- CuCr5S8 (F-43m): r2SCAN (remark: has imaginary modes) most negative vibrational frequency of the lattice -17 cm^-1, highest phonon frequency ω_max 377 cm^-1